Formula; System; Method; R_As–S [angstrom]
gaseous AsS⁺; singlet, cation of: arsenic monosulfide; ωB97X-D3(BJ); 1.918